First-principles data

Sc2S3 [P-3m1] was studied in r2SCANh, where its calculated Eg^dir equals 3.264 eV. As measured, Sc2S3 (Fddd) has a band gap of 2.8 eV. K2InBiI4Br2 [P1, triclinic] was studied in r2SCAN, where its formation enthalpy equals -1.2 eV atom⁻¹.